At the transition-state theory on optB88-vdW//r2SCAN+rVV10 level, the reaction Cl* + Hf(NEtMe)4 → NEtMe* + HfCl(NEtMe)3 (Hf(NEtMe)4 = tetrakis(ethylmethylamido)hafnium) on Cl/NH-terminated β-Si3N4(0001) (6.0 Cl nm⁻², 6.0 NH nm⁻²) (1.50 nm² supercell, gas pressure 10 Pa) (remark: not checked against measurements) shows a base-10 logarithm of the product desorption rate constant in s⁻¹ at 250 °C of 11.4.

According to transition-state theory on r2SCAN+rVV10, the reaction [C4H12NSi]* + CoCp(CO)2 → [C4H12NSi]Co(C5H5)(CO)* + CO (CoCp(CO)2 = dicarbonyl(cyclopentadienyl)cobalt) at a full inhibitor layer of bis(dimethylamino)dimethylsilane (bound by SiMe2(NMe2)2 + H* → SiC4H12N* + C2H7N; 2.1 per nm²) on amorphous SiO2 with 4.1 OH per nm² (1.45 nm² cell, gas at 10 Pa) (remark: not checked against measurements; one patch of a glass that a learned potential made; the slab has a lower form; with estimated vibrations) has a base-10 logarithm of the product desorption rate constant in s⁻¹ at 250 °C of 12.9 and a log10 of the reactive sticking coefficient at 250 °C of -18.5.

At the transition-state theory on HSE06-D3(BJ)//r2SCAN+rVV10 level, the reaction [C4H10O3P]H* + Ru(EtCp)2 → [C4H10O3P]Ru(EtCp)* + EtCpH (Ru(EtCp)2 = bis(ethylcyclopentadienyl)ruthenium) at a full inhibitor layer of butylphosphonic acid (bound by BuPO3H2 + OH* → PC4H10O3* + H2O; 4.5 per nm²) on hydroxylated monoclinic ZrO2(-111), with 4.5 bridging OH per nm² (1.33 nm² cell, gas at 10 Pa) (remark: not checked against measurements; the reference layer relaxed to a lower form; with estimated vibrations) shows a base-10 logarithm of the product desorption rate constant in s⁻¹ at 250 °C of 11.1.

According to transition-state theory on HSE06-D3(BJ)//r2SCAN+rVV10, the reaction [C4H9S]* + Ru(tmm)(CO)3 → [C4H9S]Ru(tmm)(CO)2* + CO (Ru(tmm)(CO)3 = tricarbonyl(trimethylenemethane)ruthenium) at a full inhibitor layer of butanethiol (bound by BuSH → C4H9S* + H*; 0.8 per nm²) on bare amorphous HfO2 substrate (1.19 nm² supercell, gas pressure 10 Pa) (remark: not checked against measurements; one patch of a glass that a learned potential made; with estimated vibrations) has a base-10 logarithm of the product desorption rate constant in s⁻¹ at 250 °C of 12.9.

At the transition-state theory on r2SCAN+rVV10 level, the reaction Mo(NMe2)3* + H2 → MoH(NMe2)2* + HNMe2 on disordered RuO2 layer on Ru(0001), with 3.8 OH per nm² (a model of ruthenium's native oxide), carrying the product of O-H* + Mo(NMe2)4 → O-Mo(NMe2)3* + HNMe2 (1.57 nm² supercell, gas pressure 10 Pa) (remark: not checked against measurements; one patch of a glass that a learned potential made; the precursor's own reaction is doubtful) shows a base-10 logarithm of the product desorption rate constant in s⁻¹ at 250 °C of 10.8 and a log10 of the reactive sticking coefficient at 250 °C of -19.3.

According to transition-state theory on optB88-vdW//r2SCAN+rVV10, the reaction [CHO2]* + Mo(CO)6 → [CHO2]Mo(CO)5* + CO at a full inhibitor layer of HCOOH (bound by HCOOH → CHO2* + ½ H2; 7.2 per nm²), less one molecule per cell, on bare Mo(110) (1.54 nm² cell, gas at 10 Pa) (remark: not checked against measurements; with estimated vibrations) has a base-10 logarithm of the product desorption rate constant in s⁻¹ at 250 °C of 3.0 and a log10 of the reactive sticking coefficient at 250 °C of -14.8.

According to transition-state theory on optB88-vdW//r2SCAN+rVV10, the reaction O-H* + Ru(EtCp)(NC4H4) → O-Ru(EtCp)* + pyrrole (Ru(EtCp)(NC4H4) = (ethylcyclopentadienyl)(pyrrolyl)ruthenium) on amorphous TiO2 surface with an OH density of 4.1 nm⁻² (1.46 nm² supercell, gas pressure 10 Pa) (remark: not checked against measurements; one patch of a glass that a learned potential made) has a base-10 logarithm of the product desorption rate constant in s⁻¹ at 250 °C of 8.5.

At the transition-state theory on HSE06-D3(BJ)//r2SCAN+rVV10 level, the reaction N-H* + Hf(MeCp)2Me(OMe) → N-Hf(MeCp)2(OMe)* + CH4 (Hf(MeCp)2Me(OMe) = methoxo(methyl)bis(methylcyclopentadienyl)hafnium) on NH2/H-terminated Si(100)-(2×1) (one of each per dimer, all NH2 on the same side of the dimer row) (1.18 nm² supercell, gas pressure 10 Pa) (remark: not checked against measurements) shows a base-10 logarithm of the product desorption rate constant in s⁻¹ at 250 °C of 12.9.

At the transition-state theory on r2SCAN+rVV10 level, the reaction C4H12NOSi* + H2 → C4H13NOSi + H* at a full inhibitor layer of bis(dimethylamino)dimethylsilane (bound by SiMe2(NMe2)2 + H* → SiC4H12N* + C2H7N; 2.8 per nm²) on wurtzite CoO(0001) with 5.7 bridging OH per nm² (a model of cobalt's native oxide) (1.40 nm² cell, gas at 10 Pa) (remark: this method missed its lab check on layers' densities and losses) shows a base-10 logarithm of the product desorption rate constant in s⁻¹ at 250 °C of 10.7 and a log10 of the reactive sticking coefficient at 250 °C of -11.8.

According to transition-state theory on optB88-vdW//r2SCAN+rVV10, the reaction [C4H9S]* + Ru(tmm)(CO)3 → [C4H9S]Ru(tmm)(CO)2* + CO (Ru(tmm)(CO)3 = tricarbonyl(trimethylenemethane)ruthenium) at a full inhibitor layer of butanethiol (bound by BuSH → C4H9S* + ½ H2; 6.1 per nm²), less one molecule per cell, on clean Cu(111) (1.48 nm² supercell, gas pressure 10 Pa) (remark: not checked against measurements; with estimated vibrations) has a base-10 logarithm of the product desorption rate constant in s⁻¹ at 250 °C of 10.3.